| Compound | Symmetry | Case | Theory | Remark | Relative energy vs. Imm2 ordering [meV/atom] |
|---|---|---|---|---|---|
| Ga3PAs2 | Cm, No. 8 | - | revPBE | - | 1.823 |
| CdZn2Se3 | Cm, No. 8 | Cm-ordered | LDA | doubtful: it includes the strain energy of another functional's geometry | 10.42 |
| Al3P2As | Cm | - | r2SCAN+rVV10 | doubtful: it includes the strain energy of another functional's geometry | 1.721 |
| SnGe2SiO8 | Pmm2, No. 25 | - | LDA | doubtful: it includes the strain energy of another functional's geometry | 2.328 |